* bare amorphous Al2O3, Al atom (bonded to 2 C and Cl, and to O of the surface) of intact adsorbed AlMe2Cl, coverage 0.90 per nm²: HSE06 ΔSCF on r²SCAN+rVV10 geometries (remark: not checked against measurements; one small patch, and a learned potential made the glass; at best metastable, as a reacted form is lower) ΔEB(Al 2p3/2) relative to gaseous Me2AlCl (reference Al bound to 2 C and Cl) -1.33 eV